Computed values

We ran r2SCAN+rVV10 on tetragonal (P42/nmc) HfO2 with Ca on 3.12% of the cation sites and W on 3.12% of the cation sites (stress-free, one quasi-random Hf30CaWO64 cell) (remark: the tetragonal cell is distorted, and is tetragonal only on average) and found that its density is 10.331 g/cm^3 and its effective polar phonon frequency is 175 cm^-1.